First-principles data

| crystal | symmetry | functional | result |
|---|---|---|---|
| zinc aluminum selenide | I-4 | DFT-r2SCAN | r.m.s. amplitude of thermal vibration of Zn along the c-axis at T = 298 K 0.115 angstrom; root mean square atomic displacement (Zn, ⊥ c, 298 K) 0.110 angstrom; r.m.s. amplitude of thermal vibration of Al along the c-axis at T = 298 K 0.095 angstrom; root mean square atomic displacement (Al, ⊥ c, 298 K) 0.099 angstrom; r.m.s. amplitude of thermal vibration of Se along the c-axis at T = 298 K 0.098 angstrom; root mean square atomic displacement (Se, ⊥ c, 298 K) 0.098 angstrom |
| CaMgPt | Pnma | DFT-r2SCAN | √⟨u_a²⟩ of Pt at 298 K 0.093 angstrom; b-axis RMS displacement of Pt at 298 K 0.092 angstrom; r.m.s. amplitude of thermal vibration of Pt along the c-axis at T = 298 K 0.096 angstrom |
| olivine-type CaMgGeO4 | - | DFT-r2SCAN | √⟨u_a²⟩ of Ca at 298 K 0.073 angstrom; b-axis RMS displacement of Ca at 298 K 0.077 angstrom; r.m.s. amplitude of thermal vibration of Ca along the c-axis at T = 298 K 0.081 angstrom; √⟨u_a²⟩ of Mg at 298 K 0.085 angstrom; b-axis RMS displacement of Mg at 298 K 0.077 angstrom; r.m.s. amplitude of thermal vibration of Mg along the c-axis at T = 298 K 0.075 angstrom |
| Ba2TiOF6 | Cc | DFT-r2SCAN | √⟨u_a²⟩ of Ba at 298 K 0.094 angstrom; b-axis RMS displacement of Ba at 298 K 0.096 angstrom; r.m.s. amplitude of thermal vibration of Ba along the c-axis at T = 298 K 0.090 angstrom; √⟨u_a²⟩ of Ti at 298 K 0.082 angstrom; b-axis RMS displacement of Ti at 298 K 0.084 angstrom; r.m.s. amplitude of thermal vibration of Ti along the c-axis at T = 298 K 0.074 angstrom |
| BaYCuFeO5 | P4mm | r2SCAN+U | r.m.s. amplitude of thermal vibration of Fe along the c-axis at T = 298 K 0.068 angstrom; root mean square atomic displacement (Fe, ⊥ c, 298 K) 0.064 angstrom; r.m.s. amplitude of thermal vibration of O along the c-axis at T = 298 K 0.097 angstrom; root mean square atomic displacement (O, ⊥ c, 298 K) 0.079 angstrom |
| CaMnGeO4 | Pnma | r2SCAN+U | √⟨u_a²⟩ of Ca at 298 K 0.076 angstrom; b-axis RMS displacement of Ca at 298 K 0.080 angstrom; r.m.s. amplitude of thermal vibration of Ca along the c-axis at T = 298 K 0.084 angstrom; √⟨u_a²⟩ of Mn at 298 K 0.099 angstrom; b-axis RMS displacement of Mn at 298 K 0.084 angstrom; r.m.s. amplitude of thermal vibration of Mn along the c-axis at T = 298 K 0.080 angstrom |
| strontium molybdate | P21/c | DFT-r2SCAN | √⟨u_a²⟩ of O at 298 K 0.137 angstrom; b-axis RMS displacement of O at 298 K 0.133 angstrom; r.m.s. amplitude of thermal vibration of O along the c-axis at T = 298 K 0.133 angstrom |
| CaGa2Se2S2 | Cccm | DFT-r2SCAN | √⟨u_a²⟩ of Se at 298 K 0.096 angstrom; b-axis RMS displacement of Se at 298 K 0.100 angstrom; r.m.s. amplitude of thermal vibration of Se along the c-axis at T = 298 K 0.119 angstrom; √⟨u_a²⟩ of S at 298 K 0.101 angstrom; b-axis RMS displacement of S at 298 K 0.130 angstrom; r.m.s. amplitude of thermal vibration of S along the c-axis at T = 298 K 0.100 angstrom |
| Rb2Ti(IO3)6 | R-3 | DFT-r2SCAN | r.m.s. amplitude of thermal vibration of Rb along the c-axis at T = 298 K 0.136 angstrom; root mean square atomic displacement (Rb, ⊥ c, 298 K) 0.133 angstrom; r.m.s. amplitude of thermal vibration of Ti along the c-axis at T = 298 K 0.107 angstrom; root mean square atomic displacement (Ti, ⊥ c, 298 K) 0.098 angstrom; r.m.s. amplitude of thermal vibration of I along the c-axis at T = 298 K 0.102 angstrom; root mean square atomic displacement (I, ⊥ c, 298 K) 0.099 angstrom |
| YBi2O4Br | P4/mmm | DFT-r2SCAN | r.m.s. amplitude of thermal vibration of Br along the c-axis at T = 298 K 0.129 angstrom; root mean square atomic displacement (Br, ⊥ c, 298 K) 0.117 angstrom |
| NaLuCl4 | Pbcn | r2SCAN+rVV10 | √⟨u_a²⟩ of Na at 298 K 0.173 angstrom; b-axis RMS displacement of Na at 298 K 0.152 angstrom; r.m.s. amplitude of thermal vibration of Na along the c-axis at T = 298 K 0.168 angstrom; √⟨u_a²⟩ of Lu at 298 K 0.142 angstrom; b-axis RMS displacement of Lu at 298 K 0.128 angstrom; r.m.s. amplitude of thermal vibration of Lu along the c-axis at T = 298 K 0.117 angstrom |
| Cs4CaNi3F12 | R-3m | r2SCAN+U | r.m.s. amplitude of thermal vibration of F along the c-axis at T = 298 K 0.115 angstrom; root mean square atomic displacement (F, ⊥ c, 298 K) 0.118 angstrom |
| Mg4GeSi | P4/mmm | DFT-r2SCAN | r.m.s. amplitude of thermal vibration of Mg along the c-axis at T = 298 K 0.098 angstrom; root mean square atomic displacement (Mg, ⊥ c, 298 K) 0.098 angstrom; r.m.s. amplitude of thermal vibration of Ge along the c-axis at T = 298 K 0.082 angstrom; root mean square atomic displacement (Ge, ⊥ c, 298 K) 0.082 angstrom; r.m.s. amplitude of thermal vibration of Si along the c-axis at T = 298 K 0.083 angstrom; root mean square atomic displacement (Si, ⊥ c, 298 K) 0.083 angstrom |
| Rb2AgVSe4 | Fddd | r2SCAN+rVV10 | √⟨u_a²⟩ of V at 298 K 0.103 angstrom; b-axis RMS displacement of V at 298 K 0.131 angstrom; r.m.s. amplitude of thermal vibration of V along the c-axis at T = 298 K 0.131 angstrom; √⟨u_a²⟩ of Se at 298 K 0.132 angstrom; b-axis RMS displacement of Se at 298 K 0.163 angstrom; r.m.s. amplitude of thermal vibration of Se along the c-axis at T = 298 K 0.158 angstrom |
| Sr2CuF6 | Cmce | DFT-r2SCAN | √⟨u_a²⟩ of F at 298 K 0.137 angstrom; b-axis RMS displacement of F at 298 K 0.128 angstrom; r.m.s. amplitude of thermal vibration of F along the c-axis at T = 298 K 0.129 angstrom |
| NaSnN | P63mc | r2SCAN+rVV10 | r.m.s. amplitude of thermal vibration of Na along the c-axis at T = 298 K 0.109 angstrom; root mean square atomic displacement (Na, ⊥ c, 298 K) 0.116 angstrom; r.m.s. amplitude of thermal vibration of Sn along the c-axis at T = 298 K 0.087 angstrom; root mean square atomic displacement (Sn, ⊥ c, 298 K) 0.074 angstrom; r.m.s. amplitude of thermal vibration of N along the c-axis at T = 298 K 0.100 angstrom; root mean square atomic displacement (N, ⊥ c, 298 K) 0.080 angstrom |
| wurtz-stannite AgCd2GaS4 | - | DFT-r2SCAN | √⟨u_a²⟩ of Ga at 298 K 0.108 angstrom; b-axis RMS displacement of Ga at 298 K 0.107 angstrom; r.m.s. amplitude of thermal vibration of Ga along the c-axis at T = 298 K 0.109 angstrom; √⟨u_a²⟩ of S at 298 K 0.115 angstrom; b-axis RMS displacement of S at 298 K 0.120 angstrom; r.m.s. amplitude of thermal vibration of S along the c-axis at T = 298 K 0.117 angstrom |
| chalcopyrite-type zinc tin antimonide | - | r2SCAN+rVV10 | r.m.s. amplitude of thermal vibration of Zn along the c-axis at T = 298 K 0.125 angstrom; root mean square atomic displacement (Zn, ⊥ c, 298 K) 0.127 angstrom; r.m.s. amplitude of thermal vibration of Sn along the c-axis at T = 298 K 0.111 angstrom; root mean square atomic displacement (Sn, ⊥ c, 298 K) 0.112 angstrom; r.m.s. amplitude of thermal vibration of Sb along the c-axis at T = 298 K 0.110 angstrom; root mean square atomic displacement (Sb, ⊥ c, 298 K) 0.110 angstrom |
| CuMnVS4 | Imma | DFT-r2SCAN | √⟨u_a²⟩ of V at 298 K 0.102 angstrom; b-axis RMS displacement of V at 298 K 0.087 angstrom; r.m.s. amplitude of thermal vibration of V along the c-axis at T = 298 K 0.082 angstrom; √⟨u_a²⟩ of S at 298 K 0.082 angstrom; b-axis RMS displacement of S at 298 K 0.083 angstrom; r.m.s. amplitude of thermal vibration of S along the c-axis at T = 298 K 0.084 angstrom |
| Na3Mn2SbO6 | C2/m | r2SCAN+U | √⟨u_a²⟩ of Sb at 298 K 0.057 angstrom; b-axis RMS displacement of Sb at 298 K 0.057 angstrom; r.m.s. amplitude of thermal vibration of Sb along the c-axis at T = 298 K 0.064 angstrom; √⟨u_a²⟩ of O at 298 K 0.077 angstrom; b-axis RMS displacement of O at 298 K 0.076 angstrom; r.m.s. amplitude of thermal vibration of O along the c-axis at T = 298 K 0.080 angstrom |
| FeB-type YPt | - | DFT-r2SCAN | √⟨u_a²⟩ of Y at 298 K 0.084 angstrom; b-axis RMS displacement of Y at 298 K 0.087 angstrom; r.m.s. amplitude of thermal vibration of Y along the c-axis at T = 298 K 0.081 angstrom; √⟨u_a²⟩ of Pt at 298 K 0.097 angstrom; b-axis RMS displacement of Pt at 298 K 0.082 angstrom; r.m.s. amplitude of thermal vibration of Pt along the c-axis at T = 298 K 0.086 angstrom |
| rhodium silicide | P21/c | DFT-r2SCAN | √⟨u_a²⟩ of Rh at 298 K 0.059 angstrom; b-axis RMS displacement of Rh at 298 K 0.057 angstrom; r.m.s. amplitude of thermal vibration of Rh along the c-axis at T = 298 K 0.062 angstrom; √⟨u_a²⟩ of Si at 298 K 0.066 angstrom; b-axis RMS displacement of Si at 298 K 0.063 angstrom; r.m.s. amplitude of thermal vibration of Si along the c-axis at T = 298 K 0.073 angstrom |
| CsLi2Cl3 | Pbcn | r2SCAN+rVV10 | √⟨u_a²⟩ of Cl at 298 K 0.177 angstrom; b-axis RMS displacement of Cl at 298 K 0.173 angstrom; r.m.s. amplitude of thermal vibration of Cl along the c-axis at T = 298 K 0.157 angstrom |
| Ba3Sc2O5Te | P4/mmm | DFT-r2SCAN | r.m.s. amplitude of thermal vibration of Te along the c-axis at T = 298 K 0.114 angstrom; root mean square atomic displacement (Te, ⊥ c, 298 K) 0.086 angstrom |
| sarcopside-type cobalt phosphate | - | r2SCAN+U | √⟨u_a²⟩ of Co at 298 K 0.081 angstrom; b-axis RMS displacement of Co at 298 K 0.077 angstrom; r.m.s. amplitude of thermal vibration of Co along the c-axis at T = 298 K 0.076 angstrom; √⟨u_a²⟩ of P at 298 K 0.071 angstrom; b-axis RMS displacement of P at 298 K 0.063 angstrom; r.m.s. amplitude of thermal vibration of P along the c-axis at T = 298 K 0.067 angstrom |
| Ba3SrSi2 | Pmc21 | DFT-r2SCAN | √⟨u_a²⟩ of Si at 298 K 0.137 angstrom; b-axis RMS displacement of Si at 298 K 0.130 angstrom; r.m.s. amplitude of thermal vibration of Si along the c-axis at T = 298 K 0.144 angstrom |
| K2PdS2 | Immm | DFT-r2SCAN | √⟨u_a²⟩ of K at 298 K 0.134 angstrom; b-axis RMS displacement of K at 298 K 0.145 angstrom; r.m.s. amplitude of thermal vibration of K along the c-axis at T = 298 K 0.128 angstrom; √⟨u_a²⟩ of Pd at 298 K 0.080 angstrom; b-axis RMS displacement of Pd at 298 K 0.098 angstrom; r.m.s. amplitude of thermal vibration of Pd along the c-axis at T = 298 K 0.104 angstrom |
| LaAuSb | P63/mmc | r2SCAN+rVV10 | r.m.s. amplitude of thermal vibration of La along the c-axis at T = 298 K 0.084 angstrom; root mean square atomic displacement (La, ⊥ c, 298 K) 0.084 angstrom; r.m.s. amplitude of thermal vibration of Au along the c-axis at T = 298 K 0.128 angstrom; root mean square atomic displacement (Au, ⊥ c, 298 K) 0.095 angstrom; r.m.s. amplitude of thermal vibration of Sb along the c-axis at T = 298 K 0.090 angstrom; root mean square atomic displacement (Sb, ⊥ c, 298 K) 0.080 angstrom |
| PbSb2O6-type CaSb2O6 | P-31m | DFT-r2SCAN | r.m.s. amplitude of thermal vibration of Ca along the c-axis at T = 298 K 0.076 angstrom; root mean square atomic displacement (Ca, ⊥ c, 298 K) 0.086 angstrom; r.m.s. amplitude of thermal vibration of Sb along the c-axis at T = 298 K 0.074 angstrom; root mean square atomic displacement (Sb, ⊥ c, 298 K) 0.058 angstrom; r.m.s. amplitude of thermal vibration of O along the c-axis at T = 298 K 0.086 angstrom; root mean square atomic displacement (O, ⊥ c, 298 K) 0.080 angstrom |
| CrZrSnO6 | P42nm | r2SCAN+U | r.m.s. amplitude of thermal vibration of Cr along the c-axis at T = 298 K 0.052 angstrom; root mean square atomic displacement (Cr, ⊥ c, 298 K) 0.061 angstrom; r.m.s. amplitude of thermal vibration of Zr along the c-axis at T = 298 K 0.058 angstrom; root mean square atomic displacement (Zr, ⊥ c, 298 K) 0.074 angstrom; r.m.s. amplitude of thermal vibration of Sn along the c-axis at T = 298 K 0.052 angstrom; root mean square atomic displacement (Sn, ⊥ c, 298 K) 0.061 angstrom |
| BYF | P4/mmm | DFT-r2SCAN | r.m.s. amplitude of thermal vibration of Ba along the c-axis at T = 298 K 0.075 angstrom; root mean square atomic displacement (Ba, ⊥ c, 298 K) 0.105 angstrom; r.m.s. amplitude of thermal vibration of Y along the c-axis at T = 298 K 0.096 angstrom; root mean square atomic displacement (Y, ⊥ c, 298 K) 0.072 angstrom; r.m.s. amplitude of thermal vibration of F along the c-axis at T = 298 K 0.110 angstrom; root mean square atomic displacement (F, ⊥ c, 298 K) 0.105 angstrom |
| LuSn2 | Cmcm | DFT-r2SCAN | √⟨u_a²⟩ of Lu at 298 K 0.084 angstrom; b-axis RMS displacement of Lu at 298 K 0.088 angstrom; r.m.s. amplitude of thermal vibration of Lu along the c-axis at T = 298 K 0.089 angstrom; √⟨u_a²⟩ of Sn at 298 K 0.091 angstrom; b-axis RMS displacement of Sn at 298 K 0.106 angstrom; r.m.s. amplitude of thermal vibration of Sn along the c-axis at T = 298 K 0.088 angstrom |